{"compound": "tetragonal K2TiWN4", "space_group": "No. 82", "method": "MACE-MPA-0 (machine-learned potential)", "C44 [GPa]": 18.31, "Hill-averaged Poisson ratio": 0.318, "longitudinal sound velocity v_l (polycrystalline) [km s⁻¹]": 4.117, "transverse sound velocity v_t of the polycrystalline aggregate [km s⁻¹]": 2.127, "Debye temperature derived from elastic moduli [K]": 270.5}
{"compound": "rhombohedral Ti2Al3Co3", "space_group": "No. 166", "system": "using the Ti2Al3Pt3 cell parameters", "method": "PET-OMat-S (machine-learned potential)", "C44 [GPa]": 40.38, "Hill-averaged Poisson ratio": 0.218, "longitudinal sound velocity v_l (polycrystalline) [km s⁻¹]": 4.967, "transverse sound velocity v_t of the polycrystalline aggregate [km s⁻¹]": 2.981, "Debye temperature derived from elastic moduli [K]": 394.0}
{"compound": "tetragonal Ce2Pd4CuGa3", "space_group": "No. 115", "method": "PET-OMat-S (machine-learned potential)", "C44 [GPa]": 33.88, "Hill-averaged Poisson ratio": 0.402}
{"compound": "trigonal BaRhAsO6", "space_group": "No. 163", "method": "MACE-MPA-0 (machine-learned potential)", "C44 [GPa]": 29.32, "Hill-averaged Poisson ratio": 0.331, "longitudinal sound velocity v_l (polycrystalline) [km s⁻¹]": 5.462, "transverse sound velocity v_t of the polycrystalline aggregate [km s⁻¹]": 2.743, "Debye temperature derived from elastic moduli [K]": 370.7}
{"compound": "tetragonal Ba4Hf3Se10", "space_group": "No. 139", "method": "PET-MAD-S 1.6 (machine-learned potential)", "C44 [GPa]": 19.22, "Hill-averaged Poisson ratio": 0.290, "longitudinal sound velocity v_l (polycrystalline) [km s⁻¹]": 3.865, "transverse sound velocity v_t of the polycrystalline aggregate [km s⁻¹]": 2.103, "Debye temperature derived from elastic moduli [K]": 226.2}
{"compound": "trigonal Hg6S2SeTe3", "space_group": "No. 156", "method": "PET-OMat-S (machine-learned potential)", "C44 [GPa]": 11.28, "Hill-averaged Poisson ratio": 0.344, "longitudinal sound velocity v_l (polycrystalline) [km s⁻¹]": 2.747, "transverse sound velocity v_t of the polycrystalline aggregate [km s⁻¹]": 1.339, "Debye temperature derived from elastic moduli [K]": 140.3}
{"compound": "trigonal BaNiBiO6", "space_group": "No. 149", "method": "SevenNet-0 (machine-learned potential)", "C44 [GPa]": 30.94, "Hill-averaged Poisson ratio": 0.339, "longitudinal sound velocity v_l (polycrystalline) [km s⁻¹]": 4.492, "transverse sound velocity v_t of the polycrystalline aggregate [km s⁻¹]": 2.218, "Debye temperature derived from elastic moduli [K]": 295.0}
{"compound": "trigonal Ag2PtCu4Al3", "space_group": "No. 156", "method": "MACE-MPA-0 (machine-learned potential)", "C44 [GPa]": 1.64, "Hill-averaged Poisson ratio": 0.448}
{"compound": "rhombohedral GdCuO2", "space_group": "No. 166", "method": "SOGGA11", "C44 [GPa]": 15.43, "largest local spin magnetic moment μ_spin [Bohr magnetons]": 6.759, "Hill-averaged Poisson ratio": 0.356}
{"compound": "rhombohedral In6GaAs7", "space_group": "No. 146", "system": "using the In6GaP7 cell parameters", "method": "MACE-MPA-0 (machine-learned potential)", "C44 [GPa]": 17.29, "Hill-averaged Poisson ratio": 0.390, "longitudinal sound velocity v_l (polycrystalline) [km s⁻¹]": 4.329, "transverse sound velocity v_t of the polycrystalline aggregate [km s⁻¹]": 1.841, "Debye temperature derived from elastic moduli [K]": 209.6}
{"compound": "NiGaSi2O6", "space_group": "R3", "method": "CHGNet 0.3.0 (machine-learned potential)", "C44 [GPa]": 95.21, "Hill-averaged Poisson ratio": 0.301, "longitudinal sound velocity v_l (polycrystalline) [km s⁻¹]": 8.137, "transverse sound velocity v_t of the polycrystalline aggregate [km s⁻¹]": 4.343, "Debye temperature derived from elastic moduli [K]": 699.3}
{"compound": "hexagonal NbMoN2", "space_group": "No. 187", "method": "PET-OMat-S (machine-learned potential)", "C44 [GPa]": 166.9, "Hill-averaged Poisson ratio": 0.270, "longitudinal sound velocity v_l (polycrystalline) [km s⁻¹]": 8.169, "transverse sound velocity v_t of the polycrystalline aggregate [km s⁻¹]": 4.582, "Debye temperature derived from elastic moduli [K]": 690.6}
{"compound": "tetragonal CdMgO2", "space_group": "No. 122", "method": "SevenNet-0 (machine-learned potential)", "C44 [GPa]": 50.58, "Hill-averaged Poisson ratio": 0.362, "longitudinal sound velocity v_l (polycrystalline) [km s⁻¹]": 5.472, "transverse sound velocity v_t of the polycrystalline aggregate [km s⁻¹]": 2.546, "Debye temperature derived from elastic moduli [K]": 350.1}
{"compound": "tetragonal ScPt5Pb2", "space_group": "No. 139", "method": "PET-OMAD-S (machine-learned potential)", "C44 [GPa]": 19.95, "Hill-averaged Poisson ratio": 0.287, "longitudinal sound velocity v_l (polycrystalline) [km s⁻¹]": 2.690, "transverse sound velocity v_t of the polycrystalline aggregate [km s⁻¹]": 1.470, "Debye temperature derived from elastic moduli [K]": 180.7}
{"compound": "trigonal Rb2NaFeH6", "space_group": "No. 164", "method": "BEEF-vdW", "C44 [GPa]": 3.34, "largest local spin magnetic moment μ_spin [Bohr magnetons]": 1.105}
{"compound": "hexagonal FeCoAs", "space_group": "No. 189", "method": "SevenNet-0 (machine-learned potential)", "C44 [GPa]": 28.40, "Hill-averaged Poisson ratio": 0.362, "longitudinal sound velocity v_l (polycrystalline) [km s⁻¹]": 4.011, "transverse sound velocity v_t of the polycrystalline aggregate [km s⁻¹]": 1.866, "Debye temperature derived from elastic moduli [K]": 269.8}
{"compound": "trigonal Pb2NiF6", "space_group": "No. 164", "method": "PBEsol", "C44 [GPa]": 28.65, "largest local spin magnetic moment μ_spin [Bohr magnetons]": 1.647, "Hill-averaged Poisson ratio": 0.354, "longitudinal sound velocity v_l (polycrystalline) [km s⁻¹]": 3.709, "transverse sound velocity v_t of the polycrystalline aggregate [km s⁻¹]": 1.764, "Debye temperature derived from elastic moduli [K]": 251.4}
{"compound": "tetragonal TaW6Ru", "space_group": "No. 123", "method": "PET-OMat-S (machine-learned potential)", "C44 [GPa]": 125.9, "Hill-averaged Poisson ratio": 0.312, "longitudinal sound velocity v_l (polycrystalline) [km s⁻¹]": 4.934, "transverse sound velocity v_t of the polycrystalline aggregate [km s⁻¹]": 2.578, "Debye temperature derived from elastic moduli [K]": 339.8}
{"compound": "MnFeHfGe2", "space_group": "I-4m2", "method": "r²SCAN", "remark": "doubtful", "C44 [GPa]": 69.71, "local orbital moment on the most magnetic species [Bohr magnetons]": 0.020, "Hill-averaged Poisson ratio": 0.310, "longitudinal sound velocity v_l (polycrystalline) [km s⁻¹]": 4.707, "transverse sound velocity v_t of the polycrystalline aggregate [km s⁻¹]": 2.470, "Debye temperature derived from elastic moduli [K]": 330.2}
{"compound": "hexagonal Mo3Co2Ni", "space_group": "No. 187", "system": "using the Mo3Ru2Ni cell parameters", "method": "PBEsol", "C44 [GPa]": 76.51, "largest local spin magnetic moment μ_spin [Bohr magnetons]": 0.644}
{"compound": "tetragonal MgAu5Zn2", "space_group": "No. 139", "method": "PBEsol", "C44 [GPa]": 67.76, "Hill-averaged Poisson ratio": 0.393, "longitudinal sound velocity v_l (polycrystalline) [km s⁻¹]": 3.533, "transverse sound velocity v_t of the polycrystalline aggregate [km s⁻¹]": 1.484, "Debye temperature derived from elastic moduli [K]": 197.8}
{"compound": "tetragonal OsIn3", "space_group": "No. 136", "method": "PET-OMAD-S (machine-learned potential)", "C44 [GPa]": 70.87, "Hill-averaged Poisson ratio": 0.268, "longitudinal sound velocity v_l (polycrystalline) [km s⁻¹]": 4.298, "transverse sound velocity v_t of the polycrystalline aggregate [km s⁻¹]": 2.421, "Debye temperature derived from elastic moduli [K]": 285.1}
{"compound": "hexagonal Ba2PdNiSb2", "space_group": "No. 187", "method": "MACE-MPA-0 (machine-learned potential)", "C44 [GPa]": 21.08, "Hill-averaged Poisson ratio": 0.312, "longitudinal sound velocity v_l (polycrystalline) [km s⁻¹]": 3.454, "transverse sound velocity v_t of the polycrystalline aggregate [km s⁻¹]": 1.805, "Debye temperature derived from elastic moduli [K]": 194.9}
{"compound": "rhombohedral Mg2Fe3Al", "space_group": "No. 166", "method": "PET-OMat-S (machine-learned potential)", "C44 [GPa]": 54.28, "Hill-averaged Poisson ratio": 0.239, "longitudinal sound velocity v_l (polycrystalline) [km s⁻¹]": 6.012, "transverse sound velocity v_t of the polycrystalline aggregate [km s⁻¹]": 3.521, "Debye temperature derived from elastic moduli [K]": 474.9}